1. IrMgAsO6 [P-31c]: r2SCAN dNN(As–O) 1.84 angstrom, dNN(Ir–O) 1.96 angstrom, dNN(Mg–O) 2.13 angstrom
2. AuRhTi2 [I4/mmm]: r2SCAN dNN(Ti–Au) 2.79 angstrom, dNN(Ti–Rh) 2.79 angstrom
3. Ni2K3Cl7 [I4/mmm]: r2SCAN+U dNN(Ni–Cl) 2.38 angstrom, dNN(K–Cl) 3.13 angstrom
4. Li6OCl4 [R-3c]: r2SCAN dNN(Li–O) 1.89 angstrom, dNN(Li–Cl) 2.43 angstrom